Relaxed structures from a DFT study of interstitial F at the I2 stacking fault on (0001) in Re (P63/mmc)

They can include metastable forms and reference structures, such as a clean host or a free molecule. Learned potentials proposed many of the starting structures, and made any amorphous part.

A guest at one site (FRe144), relaxed in r2SCAN:
145
Lattice="8.2762 -4.7783 0 0 9.5565 0 -1.3794 -0.7964 26.7764" pbc="T T T"
Re 6.899 -2.387 0.002
Re 2.762 0.003 0.001
Re 5.519 0.003 0.003
Re 1.383 2.39 0.001
Re 6.9 2.391 0.002
Re 2.763 4.777 0.003
Re 5.521 4.779 0.002
Re 1.383 7.168 0.002
Re 6.896 -3.987 2.211
Re 2.758 -1.591 2.209
Re 5.515 -1.596 2.212
Re 1.376 0.794 2.215
Re 4.135 0.797 2.216
Re 6.897 0.791 2.209
Re 0.002 3.183 2.209
Re 2.759 3.182 2.216
Re 5.509 3.18 2.209
Re 1.376 5.573 2.212
Re 4.134 5.577 2.209
Re -0.004 7.965 2.211
Re 4.139 -2.386 4.445
Re 6.903 -2.387 4.432
Re 0.003 0.001 4.449
Re 2.76 0 4.445
Re 5.517 0.003 4.436
Re 1.381 2.389 4.445
Re 6.895 2.39 4.431
Re 0.003 4.777 4.445
Re 2.761 4.776 4.436
Re 5.518 4.776 4.431
Re 1.384 7.171 4.432
Re 4.138 2.389 4.46
Re 6.886 -3.979 6.645
Re 5.517 -1.604 6.644
Re 6.902 0.8 6.644
Re 1.37 5.579 6.644
Re 4.144 5.577 6.644
Re -0.002 7.952 6.645
Re 2.755 -1.601 6.671
Re 1.373 0.792 6.673
Re 4.144 0.79 6.677
Re -0.008 3.186 6.671
Re 2.756 3.193 6.677
Re 5.523 3.188 6.666
Re -0.054 -0.032 8.831
Re 5.578 -0.032 8.841
Re 2.761 4.846 8.841
Re 4.151 -2.359 8.883
Re 6.921 -2.41 8.891
Re 2.76 0.012 8.9
Re 1.391 2.383 8.9
Re 4.131 2.385 8.891
Re 6.878 2.369 8.888
Re 0.032 4.773 8.883
Re 5.491 4.772 8.888
Re 1.373 7.198 8.891
Re 1.071 0.618 10.979
Re 4.441 0.625 10.978
Re 2.762 3.533 10.978
Re 6.82 -4.019 11.163
Re 2.759 -1.558 11.174
Re 5.586 -1.636 11.167
Re 6.972 0.758 11.165
Re 0.031 3.168 11.174
Re 5.485 3.166 11.179
Re 1.376 5.655 11.167
Re 4.143 5.659 11.165
Re -0.07 7.915 11.163
F 2.755 1.59 11.707
Re 5.517 -3.185 13.429
Re 1.384 -0.794 13.363
Re 4.136 -0.791 13.361
Re 6.872 -0.782 13.422
Re 0.005 1.595 13.363
Re 5.516 1.593 13.364
Re 1.383 3.977 13.361
Re 4.138 3.98 13.364
Re 6.926 3.998 13.42
Re 2.759 6.342 13.422
Re 0.001 6.369 13.429
Re 2.758 1.592 13.793
Re 4.143 -2.39 15.633
Re 6.89 -2.399 15.633
Re 0.004 0.002 15.633
Re 5.509 0.001 15.63
Re 6.898 2.38 15.633
Re 0.002 4.782 15.633
Re 2.756 4.769 15.63
Re 5.511 4.783 15.633
Re 1.368 7.166 15.633
Re 2.755 -0.04 15.699
Re 1.343 2.406 15.699
Re 4.17 2.407 15.7
Re 6.909 -0.801 17.841
Re 6.889 3.977 17.843
Re 2.761 6.383 17.841
Re 5.521 -3.185 17.879
Re 1.369 -0.798 17.906
Re 4.155 -0.797 17.906
Re -0.006 1.584 17.906
Re 2.76 1.593 17.866
Re 5.527 1.583 17.905
Re 1.387 3.996 17.906
Re 4.135 3.995 17.905
Re 0.002 6.373 17.879
Re 4.132 -2.396 20.094
Re 6.892 -2.384 20.095
Re -0.009 -0.005 20.085
Re 2.757 0.002 20.093
Re 5.523 -0.004 20.086
Re 1.381 2.386 20.093
Re 4.136 2.387 20.092
Re 6.901 2.394 20.094
Re -0.009 4.776 20.094
Re 2.758 4.784 20.086
Re 5.524 4.778 20.094
Re 1.382 7.16 20.095
Re 5.52 -3.184 22.323
Re 1.382 -0.797 22.314
Re 4.141 -0.795 22.313
Re 6.901 -0.795 22.348
Re 0.002 1.595 22.314
Re 2.763 1.595 22.35
Re 5.522 1.595 22.314
Re 1.382 3.984 22.313
Re 4.142 3.984 22.314
Re 6.9 3.983 22.347
Re 0.003 6.372 22.323
Re 2.763 6.373 22.348
Re 4.138 -2.388 24.54
Re 6.894 -2.395 24.542
Re 0.002 0.001 24.54
Re 2.756 -0.003 24.538
Re 5.512 0 24.54
Re 1.375 2.388 24.538
Re 4.139 2.389 24.541
Re 6.895 2.384 24.541
Re 0.002 4.777 24.54
Re 2.756 4.773 24.54
Re 5.513 4.779 24.541
Re 1.374 7.167 24.542
Re 2.762 -3.185 26.759
Re -1.375 -0.794 26.757
Re 2.76 1.593 26.757
Re -1.377 3.984 26.759

A guest at one site (FRe144), relaxed in r2SCAN:
145
Lattice="8.2762 -4.7783 0 0 9.5565 0 -1.3794 -0.7964 26.7764" pbc="T T T"
Re 6.894 -3.985 2.229
Re 2.756 -1.595 2.227
Re 5.514 -1.597 2.215
Re 1.376 0.794 2.217
Re 4.136 0.796 2.228
Re 6.895 0.792 2.227
Re -0.002 3.183 2.227
Re 2.758 3.183 2.228
Re 5.515 3.183 2.212
Re 1.375 5.572 2.215
Re 4.134 5.574 2.227
Re -0.003 7.962 2.229
Re 6.899 -2.388 4.436
Re 2.759 0 4.435
Re 5.519 -0.001 4.439
Re 1.38 2.389 4.435
Re 4.139 2.389 4.45
Re 6.896 2.39 4.436
Re 2.76 4.779 4.439
Re 5.519 4.775 4.436
Re 1.382 7.167 4.436
Re 4.143 -2.388 4.451
Re 0.003 0.001 4.45
Re 0.004 4.78 4.451
Re 6.893 -3.984 6.663
Re 2.755 -1.594 6.675
Re 5.518 -1.592 6.677
Re 1.378 0.795 6.67
Re 4.138 0.791 6.669
Re 6.891 0.795 6.668
Re -0.002 3.182 6.675
Re 2.755 3.187 6.669
Re 5.516 3.184 6.679
Re 1.381 5.574 6.677
Re 4.134 5.569 6.668
Re -0.003 7.961 6.663
Re 4.149 -2.394 8.863
Re 6.898 -2.395 8.888
Re 0.004 0.001 8.869
Re 2.758 0.005 8.887
Re 5.52 0.002 8.897
Re 1.384 2.385 8.887
Re 4.131 2.384 8.864
Re 6.906 2.392 8.887
Re 0.002 4.789 8.863
Re 2.763 4.778 8.897
Re 5.525 4.784 8.887
Re 1.376 7.17 8.888
Re 6.907 -3.99 11.135
Re 2.82 -1.628 11.062
Re 5.553 -1.606 11.144
Re 1.368 0.789 11.136
Re 4.112 0.773 11.149
Re 6.891 0.831 11.15
Re 5.457 3.15 11.056
Re 2.726 3.173 11.149
Re 0.001 3.255 11.062
Re 1.387 5.611 11.144
Re 4.166 5.551 11.15
Re -0.001 7.975 11.135
Re 1.681 -0.966 13.235
Re 0.004 1.938 13.235
Re 6.595 3.807 13.237
Re 5.558 -3.208 13.392
Re 4.204 -0.831 13.377
Re 6.897 -0.726 13.378
Re 2.724 1.572 13.395
Re 5.459 1.553 13.375
Re 4.075 3.95 13.375
Re 1.383 4.055 13.377
Re 2.82 6.335 13.378
Re 0.002 6.416 13.392
F -0.002 -0.002 13.948
Re 6.901 -2.388 15.615
Re 2.759 -0.008 15.618
Re 1.373 2.393 15.618
Re 6.89 2.388 15.617
Re 5.514 4.772 15.617
Re 1.383 7.169 15.615
Re 4.137 -2.392 15.653
Re 5.515 -0.002 15.655
Re 4.136 2.387 15.654
Re -0.003 4.778 15.653
Re 2.756 4.776 15.655
Re -0.002 -0.002 16.014
Re 5.53 -3.189 17.838
Re 2.752 1.588 17.834
Re 0.004 6.383 17.838
Re 1.416 -0.815 17.916
Re 4.151 -0.797 17.865
Re 6.897 -0.786 17.859
Re 0.002 1.632 17.916
Re 5.514 1.586 17.864
Re 1.386 3.992 17.865
Re 4.131 3.981 17.864
Re 6.864 3.962 17.914
Re 2.769 6.365 17.859
Re 4.134 -2.388 20.077
Re 6.883 -2.388 20.126
Re 0 -0.001 20.099
Re 2.766 0.01 20.126
Re 5.518 0 20.107
Re 1.392 2.389 20.126
Re 4.141 2.39 20.076
Re 6.902 2.377 20.127
Re 0 4.773 20.077
Re 2.76 4.777 20.107
Re 5.51 4.788 20.127
Re 1.375 7.153 20.126
Re 5.516 -3.181 22.321
Re 1.382 -0.793 22.312
Re 4.145 -0.8 22.321
Re 6.906 -0.79 22.326
Re 0.005 1.593 22.312
Re 2.768 1.597 22.325
Re 5.515 1.595 22.319
Re 1.381 3.988 22.321
Re 4.14 3.977 22.319
Re 6.902 3.984 22.317
Re 0.004 6.366 22.321
Re 2.769 6.375 22.326
Re 6.896 -2.391 24.544
Re 2.757 -0.004 24.544
Re 1.376 2.388 24.544
Re 6.894 2.387 24.544
Re 5.515 4.775 24.544
Re 1.378 7.166 24.544
Re 4.138 -2.391 24.569
Re -0.002 -0.002 24.573
Re 5.515 -0.001 24.551
Re 4.137 2.388 24.568
Re -0.001 4.778 24.569
Re 2.757 4.775 24.551
Re 2.759 -3.184 26.765
Re 5.523 -3.186 26.77
Re -1.378 -0.796 26.762
Re 1.384 -0.796 26.771
Re 4.141 -0.793 26.772
Re 0.004 1.595 26.771
Re 2.76 1.593 26.762
Re 5.523 1.593 26.772
Re -1.377 3.98 26.765
Re 1.385 3.982 26.772
Re 4.142 3.986 26.772
Re 0.003 6.375 26.77

A guest at one site (FRe144), relaxed in r2SCAN:
145
Lattice="8.2762 -4.7783 0 0 9.5565 0 -1.3794 -0.7964 26.7764" pbc="T T T"
Re 4.141 -2.39 0.004
Re 0.004 0.002 0.002
Re 4.141 2.39 0.007
Re 0.002 4.78 0.004
Re 6.894 -3.983 2.225
Re 2.755 -1.593 2.23
Re 5.515 -1.593 2.226
Re 1.378 0.795 2.228
Re 4.135 0.794 2.23
Re 6.893 0.794 2.227
Re -0.002 3.182 2.23
Re 2.756 3.183 2.23
Re 5.517 3.184 2.229
Re 1.378 5.572 2.226
Re 4.135 5.572 2.227
Re -0.002 7.961 2.225
Re 4.14 -2.387 4.434
Re 6.899 -2.39 4.439
Re -0.002 -0.002 4.436
Re 2.759 0.001 4.446
Re 5.521 0 4.443
Re 1.38 2.388 4.446
Re 4.138 2.389 4.437
Re 6.897 2.388 4.439
Re 0.003 4.778 4.434
Re 2.761 4.781 4.443
Re 5.517 4.778 4.439
Re 1.38 7.168 4.439
Re 6.893 -3.981 6.674
Re 2.756 -1.603 6.67
Re 5.513 -1.599 6.675
Re 1.374 0.793 6.673
Re 4.139 0.793 6.674
Re 6.898 0.797 6.675
Re -0.01 3.187 6.67
Re 2.757 3.187 6.674
Re 5.523 3.188 6.669
Re 1.372 5.573 6.675
Re 4.14 5.574 6.675
Re 0 7.959 6.674
Re 4.143 -2.381 8.893
Re 6.905 -2.397 8.892
Re -0.026 -0.016 8.854
Re 2.761 -0.007 8.862
Re 5.547 -0.017 8.851
Re 1.375 2.394 8.862
Re 4.147 2.393 8.865
Re 6.892 2.382 8.89
Re 0.011 4.778 8.893
Re 2.759 4.812 8.851
Re 5.51 4.777 8.89
Re 1.377 7.177 8.892
Re 1.299 0.749 11.017
Re 4.216 0.752 11.016
Re 2.76 3.274 11.016
Re 6.87 -3.99 11.164
Re 2.758 -1.585 11.163
Re 5.535 -1.61 11.164
Re 6.923 0.788 11.164
Re 0.006 3.18 11.163
Re 5.512 3.181 11.164
Re 1.374 5.598 11.164
Re 4.145 5.6 11.164
Re -0.02 7.944 11.164
Re 2.761 1.593 12.849
Re 5.518 -3.184 13.381
Re 1.367 -0.792 13.381
Re 4.15 -0.791 13.383
Re 6.922 -0.81 13.383
Re -0.002 1.579 13.381
Re 5.522 1.58 13.382
Re 1.391 3.989 13.383
Re 4.13 3.991 13.382
Re 6.874 3.968 13.384
Re 0.003 6.37 13.381
Re 2.76 6.399 13.383
F 2.761 1.593 14.858
Re 4.14 -2.426 15.636
Re 6.862 -2.376 15.635
Re -0.01 -0.006 15.629
Re 5.523 -0.005 15.628
Re 6.929 2.402 15.637
Re -0.031 4.798 15.636
Re 2.758 4.785 15.628
Re 5.545 4.799 15.637
Re 1.374 7.13 15.635
Re 2.756 -0.202 15.818
Re 1.203 2.487 15.818
Re 4.312 2.489 15.82
Re 5.52 -3.185 17.887
Re 1.353 -0.8 17.878
Re 4.168 -0.801 17.876
Re 6.905 -0.799 17.887
Re -0.016 1.571 17.878
Re 2.761 1.593 17.897
Re 5.537 1.571 17.878
Re 1.391 4.009 17.876
Re 4.13 4.009 17.878
Re 6.892 3.978 17.888
Re 0.002 6.372 17.887
Re 2.761 6.378 17.887
Re 4.137 -2.393 20.118
Re 6.893 -2.388 20.12
Re -0.002 -0.002 20.124
Re 2.757 -0.008 20.112
Re 5.516 -0.001 20.124
Re 1.372 2.39 20.112
Re 4.143 2.391 20.112
Re 6.899 2.389 20.118
Re -0.004 4.779 20.118
Re 2.758 4.777 20.124
Re 5.519 4.779 20.118
Re 1.379 7.163 20.12
Re 5.52 -3.184 22.338
Re 1.383 -0.795 22.333
Re 4.141 -0.795 22.332
Re 6.901 -0.795 22.323
Re 0.003 1.595 22.333
Re 2.761 1.594 22.295
Re 5.52 1.595 22.332
Re 1.383 3.982 22.332
Re 4.142 3.982 22.332
Re 6.898 3.982 22.323
Re 0.004 6.372 22.338
Re 2.763 6.373 22.323
Re 4.135 -2.39 24.562
Re 6.896 -2.391 24.561
Re -0.003 -0.003 24.559
Re 2.757 0.001 24.561
Re 5.518 -0.003 24.559
Re 1.379 2.386 24.561
Re 4.134 2.386 24.56
Re 6.895 2.388 24.562
Re -0.002 4.775 24.562
Re 2.757 4.779 24.559
Re 5.516 4.776 24.562
Re 1.378 7.166 24.561
Re 5.52 -3.183 26.772
Re 1.383 -0.795 26.767
Re 4.139 -0.794 26.767
Re 0.004 1.594 26.767
Re 5.52 1.595 26.767
Re 1.383 3.981 26.767
Re 4.141 3.982 26.767
Re 0.004 6.371 26.772

A guest at one site (FRe144), relaxed in r2SCAN:
145
Lattice="8.2762 -4.7783 0 0 9.5565 0 -1.3794 -0.7964 26.7764" pbc="T T T"
Re 4.141 -2.388 0.032
Re 6.9 -2.387 0.007
Re 0.002 0.001 0.031
Re 2.761 0 -0.001
Re 5.52 -0.001 -0.002
Re 1.381 2.39 -0.001
Re 4.142 2.39 0.032
Re 6.902 2.391 -0.001
Re 0.003 4.779 0.032
Re 2.76 4.78 -0.002
Re 5.522 4.781 -0.001
Re 1.383 7.168 0.007
Re 6.893 -3.982 2.232
Re 2.754 -1.593 2.234
Re 5.518 -1.591 2.233
Re 1.381 0.797 2.232
Re 4.136 0.793 2.23
Re 6.893 0.796 2.231
Re -0.002 3.18 2.234
Re 2.756 3.185 2.23
Re 5.518 3.185 2.231
Re 1.382 5.573 2.233
Re 4.137 5.57 2.231
Re -0.001 7.959 2.232
Re 4.141 -2.39 4.443
Re 0.002 0.001 4.443
Re 4.141 2.39 4.446
Re 0.002 4.78 4.443
Re 6.899 -2.388 4.459
Re 2.762 0.001 4.463
Re 5.52 0.001 4.462
Re 1.382 2.39 4.463
Re 6.9 2.39 4.461
Re 2.761 4.779 4.462
Re 5.52 4.78 4.461
Re 1.382 7.168 4.459
Re 6.898 -3.983 6.678
Re 2.759 -1.594 6.677
Re 5.515 -1.594 6.679
Re 1.377 0.794 6.678
Re 4.138 0.797 6.677
Re 6.897 0.796 6.678
Re 0 3.185 6.677
Re 2.76 3.184 6.677
Re 5.516 3.184 6.674
Re 1.377 5.572 6.679
Re 4.138 5.574 6.678
Re 0 7.964 6.678
Re 4.141 -2.388 8.899
Re 6.9 -2.388 8.891
Re 0 -0.001 8.891
Re 2.763 -0.002 8.89
Re 5.523 -0.001 8.885
Re 1.381 2.392 8.89
Re 4.143 2.391 8.897
Re 6.9 2.39 8.891
Re 0.003 4.779 8.899
Re 2.761 4.782 8.885
Re 5.521 4.779 8.891
Re 1.382 7.168 8.891
Re 6.889 -3.984 11.125
Re 2.758 -1.596 11.141
Re 5.522 -1.598 11.125
Re 1.377 0.794 11.117
Re 4.14 0.794 11.118
Re 6.903 0.794 11.125
Re -0.002 3.185 11.141
Re 2.759 3.187 11.118
Re 5.521 3.187 11.14
Re 1.378 5.58 11.125
Re 4.14 5.58 11.125
Re -0.005 7.957 11.125
Re 1.351 -0.792 13.344
Re 4.165 -0.791 13.344
Re 6.911 -0.803 13.346
Re -0.01 1.564 13.344
Re 2.759 1.592 13.322
Re 5.527 1.566 13.343
Re 1.399 4.001 13.344
Re 4.12 4.002 13.343
Re 6.883 3.973 13.347
Re 2.761 6.386 13.346
Re 5.518 -3.185 13.357
Re 0.001 6.37 13.357
Re 2.756 -0.221 15.45
Re 1.187 2.496 15.45
Re 4.326 2.497 15.449
Re 4.137 -2.421 15.624
Re 6.866 -2.378 15.624
Re -0.005 -0.004 15.631
Re 5.517 -0.003 15.634
Re 6.922 2.401 15.623
Re -0.027 4.792 15.624
Re 2.757 4.778 15.634
Re 5.541 4.793 15.623
Re 1.375 7.134 15.624
F 2.758 1.592 16.366
Re 1.397 -0.81 17.837
Re 4.12 -0.809 17.836
Re -0.002 1.613 17.837
Re 5.523 1.613 17.836
Re 1.361 3.971 17.836
Re 4.159 3.975 17.836
Re 5.517 -3.185 17.852
Re 6.871 -0.781 17.873
Re 6.925 3.997 17.873
Re 2.759 6.34 17.873
Re 0.001 6.369 17.852
Re 2.761 1.593 18.369
Re 4.145 -2.401 20.092
Re 6.881 -2.393 20.091
Re 0.004 0.001 20.087
Re 5.508 0.002 20.085
Re 6.908 2.385 20.09
Re -0.006 4.789 20.092
Re 2.757 4.768 20.085
Re 5.52 4.789 20.09
Re 1.369 7.154 20.091
Re 2.755 -0.061 20.201
Re 1.325 2.415 20.201
Re 4.189 2.418 20.203
Re 5.518 -3.185 22.334
Re 6.908 -0.803 22.296
Re 2.76 1.592 22.348
Re 6.887 3.975 22.296
Re 0.001 6.37 22.334
Re 2.759 6.382 22.296
Re 1.361 -0.801 22.371
Re 4.158 -0.8 22.371
Re -0.012 1.578 22.371
Re 5.532 1.578 22.371
Re 1.387 4 22.371
Re 4.133 4.001 22.371
Re 4.13 -2.4 24.566
Re 6.888 -2.383 24.566
Re -0.009 -0.006 24.563
Re 2.755 -0.004 24.557
Re 5.521 -0.006 24.565
Re 1.375 2.387 24.557
Re 4.136 2.387 24.556
Re 6.899 2.396 24.566
Re -0.013 4.776 24.566
Re 2.756 4.783 24.565
Re 5.525 4.775 24.566
Re 1.381 7.156 24.566

A guest at one site (FRe144), relaxed in r2SCAN:
145
Lattice="8.2762 -4.7783 0 0 9.5565 0 -1.3794 -0.7964 26.7764" pbc="T T T"
Re 6.893 -2.384 0.01
Re 4.149 2.396 0.01
Re 1.381 7.162 0.01
F 1.38 0.797 0.72
Re 6.891 -4.005 2.217
Re 2.776 -1.581 2.216
Re 4.138 0.773 2.217
Re 6.896 0.794 2.235
Re 0.018 3.195 2.216
Re 2.738 3.198 2.217
Re 4.135 5.576 2.235
Re -0.024 7.971 2.217
Re 5.539 -1.607 2.261
Re 5.493 3.172 2.262
Re 1.378 5.601 2.261
Re 1.377 0.795 2.724
Re 4.142 -2.398 4.467
Re 6.907 -2.391 4.462
Re 5.53 0.005 4.468
Re 4.133 2.386 4.461
Re 6.897 2.379 4.466
Re -0.006 4.787 4.467
Re 2.769 4.788 4.468
Re 5.509 4.784 4.466
Re 1.382 7.178 4.462
Re -0.046 -0.026 4.572
Re 2.806 -0.024 4.572
Re 1.382 2.443 4.572
Re 5.511 -1.59 6.681
Re 1.379 0.797 6.722
Re 6.896 0.797 6.714
Re 5.522 3.189 6.679
Re 1.379 5.568 6.681
Re 4.138 5.574 6.714
Re 6.884 -3.97 6.751
Re 2.754 -1.611 6.751
Re 4.149 0.809 6.751
Re -0.018 3.191 6.751
Re 2.775 3.189 6.751
Re 0.004 7.947 6.751
Re 4.152 -2.387 8.934
Re 6.896 -2.386 8.932
Re 0.001 0.001 8.926
Re 2.762 0.001 8.925
Re 5.526 -0.007 8.932
Re 1.382 2.392 8.925
Re 4.144 2.393 8.931
Re 6.888 2.391 8.932
Re 0.008 4.79 8.934
Re 2.757 4.79 8.932
Re 5.515 4.771 8.932
Re 1.382 7.166 8.932
Re 6.893 -3.983 11.164
Re 2.761 -1.594 11.165
Re 5.517 -1.591 11.189
Re 1.379 0.797 11.19
Re 4.142 0.797 11.164
Re 6.897 0.796 11.172
Re -0.001 3.188 11.165
Re 2.761 3.189 11.164
Re 5.517 3.186 11.188
Re 1.38 5.574 11.189
Re 4.138 5.576 11.172
Re -0.003 7.962 11.164
Re 5.518 -3.186 13.384
Re 1.379 -0.794 13.381
Re 4.136 -0.793 13.383
Re 6.899 -0.797 13.385
Re 0.001 1.592 13.381
Re 2.761 1.594 13.382
Re 5.519 1.592 13.385
Re 1.381 3.979 13.383
Re 4.138 3.984 13.385
Re 6.9 3.984 13.383
Re -0.001 6.373 13.384
Re 2.759 6.374 13.385
Re 4.139 -2.391 15.618
Re 6.897 -2.391 15.63
Re -0.002 -0.001 15.615
Re 2.755 -0.001 15.63
Re 5.517 -0.001 15.627
Re 1.376 2.387 15.63
Re 4.134 2.387 15.619
Re 6.893 2.389 15.631
Re -0.001 4.781 15.618
Re 2.757 4.779 15.627
Re 5.516 4.776 15.631
Re 1.377 7.169 15.63
Re 5.516 -3.183 17.837
Re 1.379 -0.793 17.832
Re 4.138 -0.795 17.832
Re 6.9 -0.796 17.831
Re 0.002 1.591 17.832
Re 2.764 1.596 17.837
Re 5.519 1.594 17.832
Re 1.38 3.982 17.832
Re 4.14 3.983 17.832
Re 6.901 3.985 17.834
Re 0.001 6.369 17.837
Re 2.76 6.374 17.831
Re 5.515 -0.002 20.049
Re 2.756 4.778 20.049
Re 4.134 -2.389 20.073
Re 6.895 -2.39 20.056
Re -0.002 -0.001 20.099
Re 2.757 -0.001 20.056
Re 1.377 2.388 20.056
Re 4.138 2.389 20.074
Re 6.893 2.388 20.056
Re -0.002 4.775 20.073
Re 5.514 4.776 20.056
Re 1.377 7.167 20.056
Re 5.521 -3.184 22.267
Re 1.39 -0.799 22.288
Re 4.144 -0.796 22.277
Re 6.898 -0.79 22.278
Re 0.003 1.604 22.288
Re 2.761 1.595 22.269
Re 5.517 1.591 22.278
Re 1.383 3.988 22.277
Re 4.136 3.983 22.278
Re 6.892 3.98 22.288
Re 0.003 6.374 22.267
Re 2.764 6.369 22.278
Re 4.127 -2.385 24.496
Re 6.862 -2.388 24.511
Re -0.003 -0.001 24.467
Re 2.775 0.026 24.513
Re 5.516 -0.002 24.516
Re 1.41 2.391 24.513
Re 4.145 2.394 24.496
Re 6.907 2.359 24.514
Re -0.002 4.767 24.496
Re 2.756 4.778 24.516
Re 5.496 4.803 24.514
Re 1.362 7.138 24.511
Re 1.57 -0.903 26.572
Re 0.003 1.812 26.572
Re 6.709 3.874 26.572
Re 2.793 -3.203 26.77
Re 4.175 -0.812 26.771
Re 5.488 1.572 26.769
Re -1.378 4.021 26.77
Re 1.384 4.023 26.771
Re 4.105 3.967 26.769
